{"formula": "Mg2RhAgSb2", "sg": "I-42d, tetragonal", "xc": "RPBE", "H adsorption energy (RPBE) [eV]": -0.17}
{"formula": "hexagonal LaBr3", "sg": "P63/m", "case": "(10-10) surface", "xc": "r2SCAN+rVV10", "valence band maximum below the vacuum level [eV]": 7.4}
{"formula": "LiHf2ZrS6", "sg": "P-31m, trigonal", "case": "(0001) slab", "xc": "DFT-r2SCAN", "specific surface energy [J m-2]": 0.2}
{"formula": "SrCaAlTaO6", "sg": "Pc, monoclinic", "xc": "DFT-r2SCAN", "E_f [eV/atom]": -3.4}
{"formula": "reidite (ZrSiO4)", "xc": "DFT-r2SCAN", "E_f [eV/atom]": -3.4, "lab value": "ZrSiO4 (phase not stated): formation enthalpy = -2036 kJ/mol (298 K)"}
{"formula": "Zn4Ta2O9", "sg": "Pbcn", "xc": "DFT-r2SCAN", "mean atomic volume [Å3/atom]": 11}
{"formula": "Hf4Zr2N5", "sg": "C2/m", "xc": "DFT-r2SCAN", "density [g/cm3]": 11.40, "E_hull (compound itself excluded from the hull) [meV per atom]": 47, "E_coh [eV/atom]": 7.28, "electronic density of states at the Fermi level N(EF) [per eV per atom]": 0.38}
{"formula": "Ni4Cu7Ga", "sg": "P6_3, hexagonal", "xc": "DFT-r2SCAN", "modulus of elasticity in shear [GPa]": 68, "elastic modulus [GPa]": 181}
{"formula": "Li3AgAu2Ga6O12", "sg": "P-31m", "xc": "DFT-r2SCAN", "modulus of elasticity in shear [GPa]": 66, "elastic modulus [GPa]": 172}
{"formula": "Ta3NbN4", "sg": "P-62m, hexagonal", "case": "(11-21) slab", "xc": "DFT-r2SCAN", "specific surface energy [J m-2]": 2.7}
{"formula": "SrB4O7", "sg": "P2_12_12, orthorhombic", "xc": "DFT-HSE06", "theoretical Eg^dir [eV]": 9.67}
{"formula": "Eu4MgC3P2", "sg": "I-4m2", "xc": "DFT-r2SCAN", "density [g/cm3]": 5.92, "E_hull (compound itself excluded from the hull) [meV per atom]": 157, "E_coh [eV/atom]": 4.62, "electronic density of states at the Fermi level N(EF) [per eV per atom]": 0.43}
{"formula": "NaSr15Ir8Ta8O48", "sg": "P1, triclinic", "case": "(1 0 1) slab", "xc": "DFT-r2SCAN", "specific surface energy [J m-2]": 1.6}
{"formula": "VCo3Si6", "sg": "P-4c2, tetragonal", "case": "(1 0 1) slab, spin-unpolarized", "xc": "DFT-r2SCAN", "remark": "perhaps lowered by a distortion", "specific surface energy [J m-2]": 1.3}
{"formula": "Ba4Ni2Ir3In", "sg": "P2/m, monoclinic", "xc": "DFT-r2SCAN", "E_f [eV/atom]": -0.2}
{"formula": "Pd2ThSe2", "sg": "P-3m1, trigonal", "xc": "DFT-HSE06", "theoretical Eg^dir [eV]": 0.64, "theoretical band-gap energy (incl. SOC) [eV]": 0.61}
{"formula": "Nb3Si5As", "sg": "C2, monoclinic", "case": "(2 0 -1) slab", "xc": "DFT-r2SCAN", "remark": "on (20−1), next to Nb and Si", "dissociation barrier of adsorbed H2 (r2SCAN) [eV]": 0.37, "r2SCAN saddle-point energy for H2 dissociation [eV]": -0.15, "r2SCAN dissociative adsorption energy of H2 (adjacent fragments) [eV]": -0.31}
{"formula": "K3Hf4Ta2N9", "sg": "C2/m", "case": "(001) surface", "xc": "DFT-r2SCAN", "specific surface energy [J m-2]": 0.4}
{"formula": "Hf2CuZnGe2", "sg": "Pmc2_1, orthorhombic", "xc": "DFT-r2SCAN", "E_f [eV/atom]": -0.5}
{"formula": "RuTaO4", "sg": "I4_1md, tetragonal", "xc": "DFT-r2SCAN", "E_f [eV/atom]": -2.2}
{"formula": "ScCo2Si", "sg": "Fm-3m", "case": "elements: metals", "xc": "DFT-r2SCAN", "ΔE for the lowest-energy site swap of two unlike atoms [eV]": 2.26}
{"formula": "La4ZrN5", "sg": "I4, tetragonal", "xc": "DFT-r2SCAN", "E_f [eV/atom]": -1.6}
{"formula": "Hf5Ge2Si3O20", "sg": "I41/amd", "xc": "DFT-HSE06", "theoretical Eg^dir [eV]": 7.00, "theoretical band-gap energy (incl. SOC) [eV]": 7.00}
{"formula": "CaIn2As2", "sg": "P63/mmc", "xc": "DFT-r2SCAN", "modulus of elasticity in shear [GPa]": 34, "elastic modulus [GPa]": 85}